Computed values

Q: What does HSE06 ΔSCF on r²SCAN+rVV10 geometries give for a surface O atom (bonded to Si, and to V of the adsorbate; 0.3 Å below the adsorbate-free surface's top heavy atom) beside the adsorbed product of the step O-VO(OiPr)2* → O-VHO(OiPr)* + Me2C=O (earlier: VO(OiPr)3 binds at O-H and loses OiPr as iPrOH) on (101)-oriented α-cristobalite SiO2 with a single-silanol surface concentration of 4.9 × 10¹⁴ cm⁻² (surface concentration Γ = 0.61 nm⁻²) (remark: its lab check passed, but had no case like this; the product may have lower forms)?
A: The O 1s BE (vs. E_vac of the adsorbate-free surface, one-point calibration to experiment) is 537.30 eV and the XPS chemical shift of O 1s from the substrate component is -0.65 eV.

Q: What does PBEsol ΔSCF on r²SCAN+rVV10 geometries give for an O atom (in CHO2; bonded to C, and to Hf of the surface) of reacted HCOOH (split into CHO2 (on Hf) and H (on N)) on aminated monoclinic HfO2(001), with 3.8 bridging NH2 and 3.8 bridging OH per nm² (coverage 0.95 per nm²) (remark: its lab check passed, but had no case like this; the surface is metastable, as it has a lower form; other products may be lower)?
A: The O 1s BE (vs. E_vac of the adsorbate-free surface, one-point calibration to experiment) is 537.08 eV and the XPS chemical shift of O 1s from the substrate component is 2.26 eV.